- RbAu (rubidium auride) (space group Cmcm, #63): DFT-r2SCAN density 6.51 g/cc, E_coh 2.41 eV/atom [measured: RbAu (CsCl type, Pm-3m): density = 6.78 g/cm³]
- Hf3TaIr2Ge2 (space group Amm2): DFT-PBE density 14.21 g/cc, E_coh 6.82 eV/atom, Fermi-level density of states 0.86 per eV per atom
- MnCuAgTe₂ (space group Cc, #9): DFT-r2SCAN density 6.02 g/cc, decomposition energy ΔEd (compound minus competing phases) 67 meV per atom, E_coh 3.13 eV/atom
- AgLi₂F₄ (space group P2₁/c, #14): DFT-r2SCAN density 3.83 g/cc, decomposition energy ΔEd (compound minus competing phases) 62 meV per atom, E_coh 3.68 eV/atom
- Li2BeC (space group P63/mmc): DFT-r2SCAN density 1.74 g/cc, E_coh 3.67 eV/atom, Fermi-level density of states 0.06 per eV per atom
- Ni₂Sr₃O₅F₂ (space group I4/mmm, #139): DFT-r2SCAN density 5.43 g/cc, decomposition energy ΔEd (compound minus competing phases) 51 meV per atom, E_coh 5.08 eV/atom, Fermi-level density of states 0.10 per eV per atom
- NiBe (space group P213): DFT-r2SCAN density 6.24 g/cc, decomposition energy ΔEd (compound minus competing phases) 170 meV per atom, E_coh 4.52 eV/atom, Fermi-level density of states 0.31 per eV per atom [measured: NiBe (B2, Pm-3m): density = 6.25 g/cm³]
- MnCl₃ (manganese(III) chloride) (space group Fddd, #70): DFT-r2SCAN density 2.77 g/cc, decomposition energy ΔEd (compound minus competing phases) -55 meV per atom, E_coh 3.13 eV/atom
- Na2(N3)F (space group C2/c): DFT-r2SCAN density 2.28 g/cc, decomposition energy ΔEd (compound minus competing phases) 15 meV per atom, E_coh 3.96 eV/atom
- CrRb₃F₆ (space group Fm3̄m, #225): r2SCAN+U+rVV10 density 3.89 g/cc, decomposition energy ΔEd (compound minus competing phases) 14 meV per atom
- LiRbSiP₂ (space group P2₁/c, #14): r2SCAN+rVV10 density 2.72 g/cc, decomposition energy ΔEd (compound minus competing phases) 49 meV per atom, E_coh 3.49 eV/atom
- Li₂ZrCl₆ (lithium zirconium chloride) (space group R3̄, #148): r2SCAN+rVV10 density 2.63 g/cc, decomposition energy ΔEd (compound minus competing phases) -23 meV per atom, E_coh 4.07 eV/atom [measured: Li2ZrCl6 (phase not stated): density = 2.5 g/cm³ (298 K)]
- GaFe₃Mn₆ (space group I4₁md, #109): DFT-r2SCAN density 7.05 g/cc, E_coh 3.62 eV/atom, Fermi-level density of states 0.593 per eV per atom
- RbFeF4 (space group Pbcm): r2SCAN+rVV10 density 4.04 g/cc, decomposition energy ΔEd (compound minus competing phases) -11 meV per atom, E_coh 4.40 eV/atom
- BiUThN (space group P4/nmm, #129): DFT-r2SCAN density 11.71 g/cc, decomposition energy ΔEd (compound minus competing phases) 109 meV per atom, E_coh 5.71 eV/atom, Fermi-level density of states 0.68 per eV per atom
- ordered NbI₃.₅Br₀.₅ (space group Cm, #8): r2SCAN+D4 density 5.26 g/cc
- half-Heusler ScPtSb (space group F-43m): DFT-r2SCAN density 9.38 g/cc, decomposition energy ΔEd (compound minus competing phases) -271 meV per atom, E_coh 5.39 eV/atom
- MoVCl₄F₂ (space group C2/m, #12): r2SCAN+U density 3.14 g/cc
- Mn₃RbO₆ (space group Cmcm, #63): DFT-r2SCAN density 3.93 g/cc, decomposition energy ΔEd (compound minus competing phases) -11 meV per atom, E_coh 4.83 eV/atom
- defect chalcopyrite CdAl2Se4 (space group I-4): r2SCAN+rVV10 density 4.48 g/cc, decomposition energy ΔEd (compound minus competing phases) -40 meV per atom, E_coh 3.76 eV/atom [measured: density = 4.54 g/cm³ (tetragonal, chalcopyrite type, calculated from X-ray cell)]
- CaRb₂SiS₄ (space group I4̄2m, #121): r2SCAN+rVV10 density 2.88 g/cc, decomposition energy ΔEd (compound minus competing phases) 99 meV per atom, E_coh 4.14 eV/atom
- SrNaAs (space group P6̄2m, #189): DFT-PBE density 3.73 g/cc, decomposition energy ΔEd (compound minus competing phases) -71 meV per atom, E_coh 2.77 eV/atom
- Hg₂OF₂ (space group C2/m, #12): DFT-r2SCAN density 9.53 g/cc, E_coh 2.23 eV/atom
- Mo₂TlCl₇ (space group P1̄, #2): r2SCAN+rVV10 density 4.56 g/cc, decomposition energy ΔEd (compound minus competing phases) 42 meV per atom, E_coh 3.59 eV/atom